With r2SCAN meta-GGA, we obtain for Ba2Ca2TlSb in P4mm a heat of formation of -0.79 eV per atom.
With r2SCAN+rVV10, we obtain for SiCl2 in Pnma a heat of formation of -1.18 eV per atom.
Calculations on BaGeNi in #62 with r2SCAN meta-GGA yield a heat of formation of -0.55 eV per atom.
Calculations on BiTeTh in #129 with rev-vdW-DF2 yield a heat of formation of -0.93 eV per atom.